Calculated properties

## first transition state along the NH3-mediated Si–Ge hydrolysis pathway of an aqueous Si(OH)3-GeH3 cluster representing SiGe, 3 further explicit waters, etchant at 1 mol/L, associative path; at this point: Si-O forms
ωB97M-V/SMD//B3LYP-D4 results
Si–Ge(leaving group) Wiberg bond index: 0.89
IAO net charge q(Si) of the central atom: 1.53 e
IAO-derived partial atomic charge on the Ge being displaced: 0.16 e
Wiberg bond order of the Si–O bond being formed: 0.24

## first intermediate in the cleavage of the Si–Ge bond of the SiGe cluster model Si(OH)F2-GeH3 by OH⁻ in water, 3 further explicit waters, etchant at 1 mol/L, associative path; at this point: adduct
ωB97M-V/SMD//B3LYP-D4 results
Si–Ge(leaving group) Wiberg bond index: 0.85
IAO net charge q(Si) of the central atom: 1.64 e
IAO-derived partial atomic charge on the Ge being displaced: 0.10 e

## the first intermediate in the aqueous cleavage of the Si-Ge bond of Si(OH)2-Ge on an edge of a ten-atom cage cut from silicon and capped with H, as on a (100) face, with Si elsewhere (a cluster model of SiGe) by water, 3 further explicit waters, in pure water, associative path; at this point: adduct
ωB97M-V/SMD//B3LYP-D4 results
Si–Ge(leaving group) Wiberg bond index: 0.72
IAO net charge q(Si) of the central atom: 1.26 e
IAO-derived partial atomic charge on the Ge being displaced: -0.28 e

## intermediate in the aqueous oxidation of the Si-Ge bond of Si(OH)2-Ge on an edge of a ten-atom cage cut from silicon and capped with H, as on a (100) face, with Si elsewhere (a cluster model of SiGe) by peracetic acid, 3 further explicit waters, etchant at 1 mol/L, multistep oxidation; at this point: adduct
ωB97M-V/SMD//B3LYP-D4 results
Si–Ge(leaving group) Wiberg bond index: 0.80
IAO net charge q(Si) of the central atom: 1.18 e
IAO-derived partial atomic charge on the Ge being displaced: -0.14 e

## second transition state in the aqueous cleavage of the Si-Ge bond of SiH(GeH3)(OH)-GeH3 (a cluster model of SiGe) by F⁻ with NH4⁺, 3 further explicit waters, etchant at 1 mol/L, its parts already together, associative path; at this point: Si-Ge breaks
ωB97M-V/SMD//B3LYP-D4 results
Si–Ge(leaving group) Wiberg bond index: 0.14
IAO net charge q(Si) of the central atom: 1.26 e
IAO-derived partial atomic charge on the Ge being displaced: -0.39 e

## first saddle point along the Si–Ge bond-breaking path for Si(GeH3)(OH)2-GeH3 (SiGe cluster model) + H2O in the aqueous phase, 6 further explicit waters, in pure water, associative path; at this point: Si-O forms
ωB97M-V/SMD//B3LYP-D4 results
Si–Ge(leaving group) Wiberg bond index: 0.85
IAO net charge q(Si) of the central atom: 1.18 e
IAO-derived partial atomic charge on the Ge being displaced: 0.07 e
Wiberg bond order of the Si–O bond being formed: 0.20

## second transition state in the aqueous oxidation of the Si-Ge bond of SiH(OH)2-GeH3 (a cluster model of SiGe) by H2O2 with HCl, 3 further explicit waters, etchant at 1 mol/L, its parts already together, multistep oxidation; at this point: H transfer
ωB97M-V/SMD//B3LYP-D4 results
Si–Ge(leaving group) Wiberg bond index: 0.90
IAO net charge q(Si) of the central atom: 1.22 e
IAO-derived partial atomic charge on the Ge being displaced: 0.15 e

## intermediate on the aqueous H2O2 oxidation pathway for the Si-Ge bond of the SiH2(GeH3)-GeH3 cluster representing SiGe, 6 further explicit waters, etchant at 1 mol/L, multistep oxidation; at this point: adduct
ωB97M-V/SMD//B3LYP-D4 results
Si–Ge(leaving group) Wiberg bond index: 0.93
IAO net charge q(Si) of the central atom: 0.55 e
IAO-derived partial atomic charge on the Ge being displaced: 0.17 e
WBI(Si–O, new bond): 0.34